Calculated properties

| Formula | Symmetry | System | Functional | Remark | Result |
|---|---|---|---|---|---|
| Te-doped InN (P63mc, 6.25% of N sites substituted, 2.0×10²¹ cm⁻³) | - | neutral dopants in a periodic supercell, undoped r2SCAN lattice parameters, without SOC | TASK on r²SCAN geometries | not checked against measurements | relative band velocity at E_F (doped/undoped, with the dopant-array band-folding correction) 0.96; spectral weight of the band crossing E_F after unfolding 75 %; Te character of the band at the Fermi surface 1.3 %; band weight on replaced host atom (undoped, at FS) 3.9 % |
| nitrogen-vacancy–oxygen complex near the interface of Si3N4-capped polar GaN | - | 1.4 Å inside GaN from interface 1, Si3N4/GaN on the (0001) Ga face | HSE06 | one site in one model; not checked against measurements | defect passivation energy with a reservoir of O2 molecules and a mid-gap Fermi level in GaN (negative for an exothermic reaction) -5.07 eV; passivation reaction energy (negative if exothermic) from H2O, releasing H2 (Fermi level at mid-gap of GaN) -2.46 eV |
| Ru(0001), with a quarter layer of O in hcp hollows (2×2) | - | intact adsorbed SO2, coverage 0.99 per nm² | r²SCAN on r²SCAN+rVV10 geometries | - | Φ_(surface+adsorbate) 5.93 eV |
| clean (0001)-oriented cobalt surface | - | recoil ejection of Co from the surface, momentum imparted at polar angle 50° from the outward normal, azimuth random among open directions, to the outermost Co (9 Co–Co bonds to the surface), cell area 0.63 nm², T = 0 K | r2SCAN | this method missed its lab check on differences between elements' cohesive energies | rigid dissociation energy for loss of neutral Co (no atoms relaxed) 5.96 eV |
| HBr-covered GaAs(110) (0.7 HBr/nm², initially bare) | - | reaction HBr(g) → HBr(surface, split or whole), 1.35 nm² slab cell | HSE06//r²SCAN+rVV10 | r2SCAN+rVV10 missed its lab check on metals | coverage-averaged reaction energy, 0 → this coverage -1.19 eV |
| a single Fe adatom on Ir(111) | - | - | r²SCAN+rVV10 | - | shortest distance to an Ir atom at the most stable adsorption site 2.42 Å; vertical distance above the outermost atom of the clean surface, at the minimum-energy site 1.83 Å; q_Bader at the most stable adsorption site 0.68 e; adatom local spin magnetic moment, magnitude, by Hirshfeld analysis at the energetically most favourable site 3.56 μ_B; ΔE(hcp − fcc) -0.063 eV |
| TaSi2 (tantalum silicide) | P6222 | freestanding (10-10) thin film (t = 0.37 nm), 5 atomic planes, both surfaces truncated at the Si plane 0.66 Å above the next Si plane | r2SCAN | not checked against measurements | formation energy per atom relative to the bulk compound at 0 K (chemical potential of excess atoms taken from silicon in the diamond structure) 0.849 eV per atom; surface energy per nominal area at 0 K (excess atoms referenced to diamond-cubic Si) 1.73 J m-2 |
| NiSi2 | Fm-3m | fluorite-type structure, in shear on (111) along [11-2], other stresses relaxed | RPBE | the same calculation in r2SCAN missed its lab check | theoretical strength in shear τ_th (first local maximum of the Cauchy stress) 10.9 GPa |
| reaction RhCl(CO)2* → RhCl(CO)* + CO* on Si-terminated MnP-type RhSi(011) (axes b < a < c) precovered with 3.8 N(CH3)2 per nm² | - | slab cell with a surface area of 1.58 nm² | rev-vdW-DF2 | this method missed its lab check on clean surfaces' barriers | barrier height from the adsorbed reactant to the transition state 0.97 eV; transition-state energy referenced to the vapour-phase reactant -2.36 eV; transition-state energy relative to that on the clean surface, both referenced to the gas phase 0.65 eV |
| Tm:Hf0.5Zr0.5O2 in the antipolar Pbca phase, 18.8 cation% Tm, with compensating V_O on 4.69% of O sites | - | relaxed lattice parameters and positions (zero stress), one Hf13Zr13Tm6O61 SQS, no configurational averaging | PBEsol | not checked against measurements; the polar phase is strongly distorted; a more distorted form of the stress-free antipolar phase is lower | energy relative to the polar orthorhombic Pca2_1 phase -0.7 meV per formula unit |
| scission of surface-bound Co(CH2CHCH2)(CO)3 into surface-bound Co(CH2CHCH2)(CO)2 and CO on the Co/Si termination of CoSi2(110) | - | - | harmonic transition-state theory on rev-vdW-DF2 | this method missed its lab check on barriers; DFT didn't follow the whole path | log₁₀(k_−1/s⁻¹), reverse step, per site with θ = 1 for each reacting adsorbate, T = 300 °C -11.3; log10 of the reactive sticking coefficient at 300 °C -2.3 |
| zinc-doped TiO2 in the rutile phase (1 Zn replacing Ti, 1 Zn interstitial, 8-f.u. cell) | - | lowest in energy of the arrangements tried, relaxed to σ_ij = 0, P1 space group, indexed on the ideal rutile cell with a ≤ b | PBEsol | not checked against measurements; functionals give different forms of the rutile cell | a 4.902 Å; cell length b 5.014 Å; lattice parameter c 2.888 Å; cell volume per formula unit 35.21 Å3; largest cell-angle deviation Δθ_max from 90° 7.2 ° |
| reaction H2* + Br* → HBr* + H* on Si-terminated ZrSi2(021) (axes c < a < b) | - | - | r²SCAN+rVV10//rev-vdW-DF2 | not checked against measurements | ΔE_r (each adsorbed species calculated separately) 1.10 eV |
| β-Si3N4(0001) termination carrying 6.0 OH + 6.0 NH per nm² | - | C atom (bonded to 2 H, C and Al; C-C 1.54 Å, C-Al 1.97 Å; one of 2 alike) of intact adsorbed AlEt3, adsorbed at a surface density of 0.67 × 10¹⁴ per cm² | r²SCAN on r²SCAN+rVV10 geometries | the surface is metastable, as it has a lower form | C Bader charge (ground state) -0.62 e; q_Bader(C) with the core hole (hole charge included) -1.30 e; ΔN_Bader of the adsorbate (core-hole state minus ground state, overestimates charge transfer) 0.07; initial-state C 1s CLS range over like atoms (max − min) 0.18 eV |
| splitting of surface-bound Ta(CH3)3(NH)Cl2 into surface-bound Ta(CH3)2(NH)Cl2 and CH3 on the nitrogen-terminated (10-11) face of the epsilon phase of TaN | - | - | RPBE//rev-vdW-DF2 | - | barrier height from the adsorbed reactant to the transition state 0.05 eV |
| oxidation of the Si-C bond in Si(OH)F2-CH3 (a low-k organosilicate cluster model) by HO2⁻ in aqueous solution | - | 1 M etchant, +3 explicit H2O, multi-step oxidation | r²SCAN-D4/SMD//B3LYP-D4 | this method missed its lab check | Gibbs free energy of the reactant complex relative to the separated reactants at 25 °C -22.2 kJ/mol; G_rel of the 1st TS (forming Si–O bond, 25 °C, zero at separated reactants) 17.5 kJ/mol; ΔG(INT) vs. separated reactants (adduct, 25 °C) -10.1 kJ/mol; Gibbs energy of the second transition state relative to the separated reactants (C-O forms, Si-C breaks and O-O breaks, 25 °C) 33.8 kJ/mol; relative free energy of the product complex (PC) at 25 °C, with the sum of the isolated reactants set to zero -357.5 kJ/mol |